At the r2SCAN+rVV10//rev-vdW-DF2 level, the reaction CHCHCCHC* → CCHCCHC* + H* on Rh(111) (remark: the same calculation in rev-vdW-DF2 missed its lab check; the slab's lower magnetic state isn't used) shows an activation barrier from the adsorbed reactant of 0.78 eV.
According to rev-vdW-DF2, the Cl-transfer step from adsorbed MoCl$_{4}$ to the Mo(321) surface, MoCl$_{4}$* → MoCl$_{3}$* + Cl* (remark: this method missed its lab check; it probably has a faster way to split; a reactant or product has no intact minimum; further bonds break past the saddle) has an activation barrier from the adsorbed reactant of 0.06 eV and an energy of the transition state relative to the gas-phase reactant of -5.91 eV.
At the rev-vdW-DF2 level, the reaction CCHCHCC* → CHCHCC* + C* on Mo/N-terminated β-Mo2N(001) (remark: this method missed its lab check) shows an activation barrier from the adsorbed reactant of 0.80 eV.
According to r2SCAN+rVV10//rev-vdW-DF2, the reaction OH* → H* + O* on Ru(0001) precovered with 7.9 O per nm² (1.02 nm² cell) (remark: the same calculation in rev-vdW-DF2 missed its lab check on clean surfaces' barriers) has an activation barrier from the adsorbed reactant of 1.38 eV, a reverse activation barrier from the separately adsorbed products of 1.25 eV and an energy of the transition state less that on the clean surface, both relative to the gas of 0.90 eV.
At the RPBE//rev-vdW-DF2 level, the H-transfer step from adsorbed CH$_{3}$CH$_{2}$CHC to the Ir(211) surface, CH$_{3}$CH$_{2}$CHC* → CH$_{3}$CHCHC* + H* shows an activation barrier from the adsorbed reactant of 0.64 eV.
At the r2SCAN+rVV10//rev-vdW-DF2 level, SiCl$_{2}$F$_{2}$(ads) → SiCl$_{2}$F(ads) + F(ads) on C54-TiSi$_{2}$(131) (Si/Ti termination, a < b < c) (remark: the same calculation in rev-vdW-DF2 missed its lab check; DFT didn't follow the whole path) shows an activation barrier from the adsorbed reactant of 0.32 eV and an energy of the transition state relative to the gas-phase reactant of -0.46 eV.